Calculations on CuPdRhTi (F4̄3m, #216) with r2SCAN yield a states at the Fermi level of 0.37 per eV per atom. Calculations on AlZn₂Ag₂ (C2/c, #15) with r2SCAN yield a states at the Fermi level of 0.22 per eV per atom. With r2SCAN, we obtain for Y₄CTe₂Se (P2/m, #10) a states at the Fermi level of 0.34 per eV per atom. Calculations on Sc₆As₃TeSe₂ (C2/m, #12) with r2SCAN yield a states at the Fermi level of 0.43 per eV per atom. Calculations on Ca2Ru3RhSi4 (P-4m2) with r2SCAN yield a states at the Fermi level of 0.45 per eV per atom. Calculations on Hf₅Ge₄ (P6₃/mcm, #193) with r2SCAN yield a states at the Fermi level of 0.36 per eV per atom. With r2SCAN, we obtain for Ni₃Co₂Fe₃ (Immm, #71) a states at the Fermi level of 0.61 per eV per atom. With r2SCAN, we obtain for VGe (P2₁3, #198) a states at the Fermi level of 0.46 per eV per atom. With r2SCAN, we obtain for ZnSc4Se2S (P2/m) a states at the Fermi level of 0.36 per eV per atom. Calculations on BiPd₃Ca₂ (R3̄m, #166) with r2SCAN yield a states at the Fermi level of 0.38 per eV per atom. Calculations on Pt₆Pd₆La (Immm, #71) with r2SCAN yield a states at the Fermi level of 1.16 per eV per atom. Calculations on WNb₂TaSe₈ (Imm2, #44) with r2SCAN+rVV10 yield a states at the Fermi level of 0.24 per eV per atom.